DFT results

With PBEsol on HSE06 geometries, we obtain for a Ga dopant on an In site adjacent to a Mo dopant on an In site (Ga_In–Mo_In) in c-indium oxide (charge +2, spin 1/2, on the In site with 6 O at a mean 2.19 Å and the In site with 6 O at a mean 2.19 Å, about C1 symmetry, nucleus: Mo with 6 O at 1.82 to 2.21 Å, part of the defect and with the most spin) (remark: not checked against measurements) a molybdenum-95 NQCC of -2.70 MHz.
With r²SCAN+rVV10//rev-vdW-DF2, we obtain for the reaction NiCp(NO)* + H* → Ni(NO)* + CpH* on Al-terminated NiAl(100) (remark: this method puts whole depositions too far uphill; an adsorbate's ring lies on the surface, and has nearly left its metal) a Δ_rE for separately adsorbed species of 0.03 eV.